{"formula": "Lu5Sn3", "sg": "No. 193", "xc": "revPBE", "cell volume per atom [Å³ per atom]": 27}
{"formula": "SrIn2As2", "sg": "No. 194", "xc": "B3LYP", "cell volume per atom [Å³ per atom]": 30}